Calculations on adsorbed CH3CH2CH2CH on Pt(111) with rev-vdW-DF2 yield a Bader net charge Q_ads of 0.05 e, a Δφ on adsorption at 1.29 nm² per adsorbate of -0.62 eV and a maximum harmonic vibrational wavenumber of the adsorbate of 3015 1/cm.

Calculations on the reaction Hf(NMe2)4 → Hf(NMe2)4* (between the inhibitors; Hf(NMe2)4 = tetrakis(dimethylamido)hafnium) at a full inhibitor layer of 1,2,4-triazole (bound by triazole → C2H3N3*; 3.8 per nm²), less one molecule per cell, on bare ruthenium(0001) (1.57 nm² cell, gas at 10 Pa) with transition-state theory on rev-vdW-DF2//r2SCAN+rVV10 (remark: not checked against measurements; from a constrained structure, not a true saddle; the inhibitors move aside, over an unknown barrier; the product can fall back, so it assumes a further step that takes 1 s; the top may be a constrained point on the way into the layer; with estimated vibrations) yield a log10 of the net rate per site in s⁻¹ at 150 °C, for this reaction in the absence of competing ones of -2.5, a log10 of the net rate per site in s⁻¹ at 250 °C, for this reaction in the absence of competing ones of -5.8 and a log10 of the net rate per site in s⁻¹ at 350 °C, for this reaction in the absence of competing ones of -8.1.

Calculations on the reaction O-H* + Hf(NMe2)4 → O-Hf(NMe2)3* + HNMe2 (Hf(NMe2)4 = tetrakis(dimethylamido)hafnium) at a full inhibitor layer of bis(dimethylamino)dimethylsilane (bound by SiMe2(NMe2)2 + H* → SiC4H12N* + C2H7N; 2.1 per nm²), less one molecule per cell, on amorphous SiO2 surface with an OH density of 4.1 nm⁻² (1.45 nm² cell) with optB88-vdW//r2SCAN+rVV10 (remark: not checked against measurements; one patch of a glass that a learned potential made; the reference layer relaxed to a lower form; the slab has a lower form) yield a reaction energy from the separated reactants to the adsorbed products of -2.18 eV and a reaction energy between isolated reactants and isolated products of -1.50 eV.

With r2SCAN-D4//PBE0-D3(BJ), we obtain for the gas-phase reaction Ti(tBu)(NMe2)3 → Ti(NMe2)3 + tBu a bond dissociation enthalpy (BDE) at 298 K of 210.3 kJ/mol.

With r2SCAN+rVV10, we obtain for CO2 adsorbed on fluorinated monoclinic ZrO2(-111), with 18.0 F per nm² (coverage 0.75 per nm², intact) (remark: the surface is metastable, as it has a lower form) a deformation energy of the substrate of 0.14 eV, a deformation energy of the adsorbate of 0.01 eV, an E_int between the deformed adsorbate and surface of -0.53 eV, a nonlocal correlation contribution to the adsorption energy (dispersion) of -0.19 eV, a ΔZPE of adsorption of 0.03 eV and a maximum harmonic frequency of the adsorbate of 2422 1/cm.

With transition-state theory on r2SCAN+rVV10, we obtain for the reaction Si-C + H2 → Si-H + H-C of one molecule with one Si-C bond in a-SiOCN containing 11 at.% H (Si40O40N18C10H14 cell) (at one 1.98 Å bond picked for a low transition state, with the attacked Si bonded to 2 O, 1 N and 1 C, and the leaving C to 2 H and 2 Si at angles of 97°, 109° and 140° to the bond) (remark: not checked against measurements; the glass is a bond-switching model; other bonds change too; no tunnelling or back reaction) a lg A at 900 °C (prefactor A in s⁻¹, incl. ZPVE contribution) of 10.8.

With transition-state theory on r2SCAN+rVV10, we obtain for the reaction H* + H* → H2(g) (recombinative desorption) at neighbouring atoms of two dimers in one row (Ge-H and Ge-H) on otherwise clean Si(001)-2×1, with its top two layers of Ge (2.36 nm² cell) (remark: this method missed its lab check on barriers; the reference surface relaxed to a lower form) a log k (base 10, s⁻¹), 400 °C of 3.3, a log k (base 10, s⁻¹), 600 °C of 5.6, a log k (base 10, s⁻¹), 800 °C of 7.0 and a log k (base 10, s⁻¹), 1000 °C of 8.0.

With r2SCAN+rVV10, we obtain for Mg and Si co-doped wurtzite AlN (4.17% and 4.17% of cation sites, respectively) (stress-free, one quasi-random Al44Mg2Si2N48 cell) a clamped static relative permittivity perpendicular to the c axis of 7.81 and a κ_33 (static, fixed strain) of 9.19.

With r2SCAN+rVV10, we obtain for a nonpolar o-phase (Pbcn) HfO2 (111) film with 5 layers of metal ions and vacuum on both sides (indexed on a 4.9 × 5.7 × 5.2 Å cell, at -3% biaxial strain, bare) (remark: not checked against measurements; the film left that phase as it relaxed, and what it became depends on the search; the k-mesh can miss a band edge) an ionisation energy (mean of both faces) of 7.38 eV, a χ (mean of both faces) of 2.44 eV and a calculated band-gap energy (counting any surface states) of 4.93 eV.

Calculations on the gas-phase silylation Si(CH3)3(N(CH3)2) + SiH4 → CH3N(CH3)Si(CH3)2SiH3 + CH4 with transition-state theory with Eckart tunneling on PBE0-D3(BJ)//ωB97X-D3(BJ) (remark: not checked against measurements) yield a log₁₀[k_∞(100 °C)/(cm³ molec⁻¹ s⁻¹)] of -52.8, a log₁₀[k_∞(200 °C)/(cm³ molec⁻¹ s⁻¹)] of -44.6, a log₁₀[k_∞(300 °C)/(cm³ molec⁻¹ s⁻¹)] of -39.1 and a log₁₀[k_∞(400 °C)/(cm³ molec⁻¹ s⁻¹)] of -35.3.

Calculations on the aqueous cleavage of the Si-O bond of Si(OH)-O at a corner of the cube Si8O12, whose other corners bear H (a cluster model of SiO2) by HF with H3O⁺ (3 further explicit waters, etchant at 1 mol/L, its parts already together, associative path) with r2SCAN-D4/SMD//B3LYP-D4 (remark: this method missed its lab check) yield a ΔG of the reactant complex vs. separated reactants (25 °C) of 24.0 kJ/mol, a free energy of TS1 (Si–F formation with H transfer) relative to the isolated reactants at 25 °C of 86.3 kJ/mol, a Gibbs free energy of the first intermediate (adduct) relative to the separated reactants at 25 °C of 28.1 kJ/mol, a relative Gibbs energy of the adduct INT2 (25 °C, separated reactants as zero) of 44.5 kJ/mol, a G_rel of the 3rd TS (Si–O bond scission with H transfer, T = 25 °C, zero at isolated reactants) of 60.8 kJ/mol and a Gibbs free energy of the product complex relative to the separated reactants at 25 °C of 11.5 kJ/mol.

With r2SCAN with semicore states, we obtain for a Ga atom (bonded to 5 O at 1.87 to 2.04 Å) in amorphous multicomponent oxide with In, Ga and Zn cations in a mole ratio of 2:1:2 (defect-free, quenched sample 2) (remark: such values missed their lab check; a learned potential made the glass) a ⁷¹Ga C_Q of 14.9 MHz.